## hexagonal MoReTe4 (P-6m2, No. 187), pressurized to 0.5 GPa
rVV10 results
density of states within about 0.2 eV of the Fermi level: 0.588 states/eV per atom
spin polarisation near the Fermi level: 23.84 %
largest spin moment on one atom: 0.414 μB

## hexagonal Co3SiTa2 (P6_3/mmc, No. 194)
DFT (PBE) results
net moment: 0.00 μB/atom

## rhombohedral ordered Ga0.75Al0.25P (R3m, No. 160)
DFT (PBE) results
mean electron mass: 0.42 m_e

## K4NaCl5 (I4/m)
DFT (PBE) results
mean electronic relative permittivity: 2.328
long-wavelength refractive index (mean over directions): 1.526
birefringence (extraordinary less ordinary index): 0.000
lowest optical phonon at the zone centre (negative if imaginary): -39.11 cm⁻¹

## In3GaSb2As2 (P3m1)
r2SCAN meta-GGA results
remark: doubtful: it includes the strain energy of another functional's geometry
energy of formation: -0.25 eV/atom

## cubic WN2 (tungsten dinitride) (Fd-3m, No. 227), uniaxially strained by +4.5% along [001], zero transverse strain
DFT (PBE) results
energy relative to the unstrained cell: 23.24 meV/atom
uniaxial stress, positive in tension: 6.372 GPa

## monoclinic ordered CoGe0.5Si0.5 (P2_1, No. 4)
DFT (PBE) results
density of states within about 0.4 eV of the Fermi level: 0.449 states/eV per atom

## tetragonal O6SbSr2Ta (I4/m, No. 87)
SevenNet-0 (machine-learned potential) results
remark: without LO-TO splitting
top optical phonon: 719 cm-1

## MgCd3Zn2O6 (Cm), +1.6% biaxial strain in the (001) plane, other dimensions held
DFT (PBE) results
mean distance to the nearest neighbour: 2.087 Å
shortest distance from Zn to its first shell of neighbours: 1.992 Å
longest distance from Zn to its first shell of neighbours: 2.065 Å

## InGaPAs (Pc), P1 order with 50% unlike pairs
DFT (PBE) results
energy relative to the I212121 order: -6.525 meV/atom

## orthorhombic CNb2S (Pmc2_1, No. 26), pressurized to 4.5 GPa
r²SCAN+rVV10 results
density of states within about 0.2 eV of the Fermi level: 0.211 states/eV per atom

## tetragonal HfGeO4 (hafnium germanate) (P-42_1m, No. 113)
r²SCANh results
calculated smallest direct gap: 4.156 eV

## ZrTiSi2 (Pmmm)
r2SCAN meta-GGA results
energy of formation: -0.51 eV/atom

## trigonal ordered In0.5Ga0.5As (P3m1, No. 156)
MACE-MPA-0 (machine-learned potential) results
volume: 26.9 Å³/atom

## rhombohedral HgSTeZn (R3m, No. 160)
DFT (PBE) results
density of states within about 0.2 eV of the Fermi level: 0.057 states/eV per atom

## tetragonal ordered InP0.2As0.8 (I-4, No. 82)
AM05 results
remark: doubtful: it includes the strain energy of another functional's geometry
energy of formation: -0.21 eV/atom